DFT results

formula  symmetry  system  theory  remark  result
TiO2 (titanium(IV) oxide)  -  Al hopping between interstitial positions, rutile, charge state +3  CCSD(T) embedded in RPA+  this method missed its lab check  activation energy for migration along [0 0 1] 0.31 eV
Y2O3 (yttrium sesquioxide)  Ia-3  Hf hopping between interstitial positions, bixbyite, charge state +4  DFT-r2SCAN  r2SCAN's barrier changed by -0.49 eV from the smaller supercell to the larger, so it may not be converged in the cell's size; In r2SCAN a form with the displaced host atom further from the guest, or the host further rearranged, lies up to 0.4 eV below the lowest compact form  energy barrier for three-dimensional migration 1.76 eV